Simulation summary

Calculations on the reaction 3 Rh(acac)3(g) + 4/3 Si3H8(g) → Rh3Si4(s) + 9 CH3CCH(g) + 63/8 CH2CO(g) + 9/4 CO2(g) + 16/3 H2(g) + 45/8 H2O(g) (acac: acetylacetonate) with RPBE//rev-vdW-DF2 (remark: this method missed its lab check, putting depositions too far uphill) yield a reaction energy (electronic) of 16.31 eV, a ΔG_rxn (200 °C, each gas at 1 bar) of -5.48 eV, a ΔG_rxn (300 °C, each gas at 1 bar) of -9.53 eV and a ΔG_rxn (400 °C, each gas at 1 bar) of -13.55 eV.

With HSE06 hybrid DFT, we obtain for the Al–In complex (Al_Si–In_Si) in Si-I (charge -1, spin 1/2, about C3v symmetry) a total aluminum spin population of 0.28 electrons, a total indium spin population of 0.26 electrons and a total silicon spin population of 0.47 electrons.

With scalar-relativistic CCSD(T), we obtain for an isolated neutral O–Fe atom pair (lowest electronic state found, classical scattering by the repulsive part of the potential, by centre-of-mass energy) (remark: not checked against measurements) a momentum transfer cross-section σmt at a collision energy of 100 eV of 1.94 Å², a momentum transfer cross-section σmt at a collision energy of 300 eV of 1.15 Å², a momentum transfer cross-section σmt at a collision energy of 1000 eV of 0.585 Å² and a momentum transfer cross-section σmt at a collision energy of 3000 eV of 0.252 Å².

With PBEsol on r²SCAN+rVV10 geometries, we obtain for a free-standing (112) slab of tetragonal (P42/nmc) ZrO₂ with 8 cation layers (indexed on a 3.6 × 3.6 × 5.2 Å cell, with 1 HF taken up on each face per 37 Å² cell) (remark: not checked against measurements) an E_rel of the parent crystal (reference: bulk monoclinic P21/c) of 78.7 meV per cation.

With r²SCAN+rVV10, we obtain for SiH3Cl adsorbed on α-quartz SiO2(0001) with 9.7 geminal silanols per nm² (coverage 0.70 per nm², intact) a Q_Bader(adsorbate), net of 0.01 e and a VL shift upon adsorption of -0.16 eV.

With r²SCAN-D4//ωB97X-D3(BJ), we obtain for the gas-phase dissociation AlH2Ph → AlHPh + H (remark: not checked against measurements) a bond dissociation energy at 0 K of 3.46 eV.

Calculations on Cr(CO)6 adsorbed on hydroxylated anatase TiO2(001), with 4.7 terminal OH per nm² (coverage 0.78 per nm², intact) with ωB97M-V//r²SCAN+rVV10 (remark: not checked against measurements; the real surface's reconstruction is left out) yield a binding energy to the surface (negative if bound) of -0.58 eV.

With r2SCAN meta-GGA, we obtain for an O atom (bonded to 2 In, 1 Ga and 1 Zn; 3.98 Å from the defect) at interstitial H (charge -1; as H on metal; nearest metals In at 1.9 Å, In at 2.0 Å, Zn at 3.1 Å, Zn at 3.2 Å and In at 3.3 Å) in non-crystalline In–Ga–Zn oxide with [In]:[Ga]:[Zn] = 2:1:2 (remark: such values missed their lab check; a learned potential made the glass; the structure isn't a minimum in HSE06; usually not the lowest form at this charge) a ¹⁷O quadrupolar coupling constant C_Q of -1.46 MHz and a ηQ of 0.74.